Calculated properties

When a surface O atom (bonded to Si, and to Ta of the adsorbate; 1.1 Å below the adsorbate-free surface's top heavy atom) beside reacted TaCl5 (inserted into a surface Si-O bond) on dried amorphous SiO2 substrate with exposed, strained silicon sites and 1.4 × 10¹⁴ free OH groups per cm² (adsorbed at an areal density of 0.69/nm²) is calculated with PBEsol ΔSCF on r2SCAN+rVV10 geometries (remark: its lab check passed, but had no case like this; one small patch, and a learned potential made the glass; the surface is metastable, as it has a lower form; other products may be lower), the core-level O 1s binding energy (from the vacuum level of the adsorbate-free surface, calibrated to one measured line) is 537.23 eV and the core-level O 1s binding-energy shift (relative to the substrate's own line) is -0.94 eV.
We ran rev-vdW-DF2 on cyclo[CH(SiCl3)CHCHCHCH] adsorbed on Sc/Si-terminated ScSi(010) (axes c < a < b) (remark: some starts fell apart, so it may be short-lived) and found that its shortest bond from adsorbate Cl to surface Sc is 2.72 Å, its shortest bond from adsorbate C to surface Sc is 2.42 Å, its shortest bond from adsorbate H to surface Sc is 2.20 Å, its longest Cl-Si bond length within the adsorbate is 2.15 Å, its Si-C bond length within the adsorbate is 1.88 Å and its C-H bond length within the adsorbate is 1.20 Å.
When an isolated Mo adatom on clean β-Si3N4(0001) (not reacted with the substrate) is calculated with HSE06+D3(BJ)//r2SCAN+rVV10 (remark: the same calculation in r2SCAN+rVV10 missed its lab check; the surface is metastable, as it has a lower form), the binding energy against the free atom (positive if bound) is 5.25 eV.
When (cyclopentadienyl)tris(dimethylamido)hafnium adsorbed on a full inhibitor layer of iodoethane (bound by EtI → C2H5* + I*; 2.7 per nm²) on clean (111) facet of Cu (1.48 nm² of surface per supercell) is calculated with rev-vdW-DF2//r2SCAN+rVV10 (remark: not checked against measurements), the molecular adsorption energy (negative if bound) is -0.70 eV.
When the gas-phase dissociative ionization e⁻ + ZnF(acac) → ZnF + acac⁺ (rearranged) + 2 e⁻ (acac: acetylacetonato) is calculated with B2GP-PLYP-D3(BJ)//ωB97X-D3(BJ) (remark: not checked against measurements), the thermochemical threshold energy at 0 K is 12.50 eV.
We ran r2SCAN on HSE06 geometries on Li on Zn's site next to N on O's site in InGaZnO4 (space group P2/m) (Ga and Zn ordered in rows, charge -1, spin 1/2, on the O site with 2 Ga and 2 Zn at a mean 2.03 Å, about Cs symmetry, nucleus: Ga with 4 O at 1.88 to 2.09 Å and 1 N at 1.90 Å, 1.9 Å from the atom with the most spin, mean of 2 alike) (remark: the isotropic part lacks core polarization; in a test radical the isotropic part was over 25% off the all-electron value) and found that its isotropic ⁶⁹Ga hyperfine coupling a is -136 MHz and its axial ⁶⁹Ga hyperfine coupling b (A∥ = a + 2b) is 1.64 MHz.
When the gas-phase dissociative ionization e⁻ + SiI(NMe2)2 → Si(NMe2)2 + I⁺ + 2 e⁻ is calculated with r2SCAN-D4//ωB97X-D3(BJ) (remark: not checked against measurements), the thermochemical threshold energy at 0 K is 12.16 eV.
When the gas-phase reaction BMe2(vinyl) → BMe2 + vinyl is calculated with a collision-limit estimate on ωB97M-V//PBE0-D3(BJ) (remark: not checked against measurements), the log10 of an upper bound on the high-pressure rate constant in s⁻¹ (200 °C) is -33.5, the log10 of an upper bound on the high-pressure rate constant in s⁻¹ (300 °C) is -24.2 and the log10 of an upper bound on the high-pressure rate constant in s⁻¹ (400 °C) is -17.7.
When an O vacancy with added S near the interface of amorphous SiO2 on amorphous InGaZnO4 (model 2) (6.6 Å into the amorphous InGaZnO4 from interface 1) is calculated with DFT (r2SCAN) (remark: one site in one model; a metastable level in HSE06; the glass itself may hold the carrier; the same calculation in HSE06 missed its lab check), the transition level above valence band of amorphous InGaZnO4 (+2/+1) is 1.13 eV.
When B at the Σ5 (310)[001] symmetric tilt grain boundary in fcc Rh (most stable interstitial site, one solute atom per 0.91 nm²) is calculated with DFT (r2SCAN) (remark: this method missed its lab check), the segregation energy from an interstitial site in bulk Rh (negative if bound) is -1.08 eV.
When the aqueous cleavage of the Si-O bond of Si(OSiH3)2(OH)-OSiH3 (a cluster model of SiO2) by water (helped by NH4⁺) (3 further explicit waters, etchant at 1 mol/L, associative path) is calculated with ωB97M-V/C-PCM//B3LYP-D4 (remark: this method missed its lab check), the Gibbs energy of the reactant complex relative to the separated reactants (25 °C) is 27.5 kJ/mol, the Gibbs energy of the first intermediate relative to the separated reactants (adduct, 25 °C) is 100.5 kJ/mol, the Gibbs energy of the second intermediate relative to the separated reactants (adduct, 25 °C) is 82.6 kJ/mol and the Gibbs energy of the product complex relative to the separated reactants (25 °C) is 38.6 kJ/mol.
When V_N defect in the interface region of SiO2 on GaN(1-100) (1.8 Å from interface 2 on the GaN side, site with 4 Ga neighbors) is calculated with hybrid DFT (HSE06) (remark: one site in one model; the defect moves or rebonds away from this site), the net spin moment (charge state +1) is 0.00 μB and the shortest distance across the vacancy, Ga-Ga (charge state +1) is 3.10 Å.